Simulation summary

[r2SCAN+rVV10] P63/mmc InSe (0001)/Ia-3 Y2O3 (110) interface: separation work = 0.38 J/m^2, smallest cross-interface atomic separation = 2.97 angstrom, interface dipole potential = 0.35 eV
[r2SCAN+rVV10] I41/amd WB (001)/Pa-3 MgSe2 (100) interface (remark: this method failed a lab check: work of separation): separation work = 1.36 J/m^2
[r2SCAN+rVV10] Pnma MoO3 (100)/R-3m YOF (0001) interface: separation work = 0.17 J/m^2, smallest cross-interface atomic separation = 2.49 angstrom, interface dipole potential = 0.00 eV
[r2SCAN+rVV10] Cu (111) in contact with SiO2 (110) (rutile type) (remark: this method failed a lab check: a work of adhesion's change between two substrates): ideal work of separation (W_sep) = 0.74 J/m^2, min(W_sep, 2γ_metal) = 0.74 J/m^2, contact angle = 127 °; vs expt.: Cu on SiO2: work of adhesion 0.474 J/m² (1423 K, liquid metal, no Ti added, contact angle)